Within HSE06, NiNa2O2 [No. 71] is found to have a calculated band gap of 3.26 eV.